Simulation summary

| compound | system | theory | remark | initial-state term of ΔEB(Cu 2p) (reference: Cu on the Hf site, defect charge -3) [eV] |
|---|---|---|---|---|
| m-hafnium oxide | Cu interstitial paired with N replacing O, charge +2, on the O site with 3 Hf at 2.04 to 2.14 Å, atom: Cu with 1 N at 1.84 Å, 3 O at 1.84 to 1.89 Å and 2 Hf at 2.56 Å, part of the defect | r2SCAN ΔSCF | such values missed their lab check, which had only other elements | 7.74 |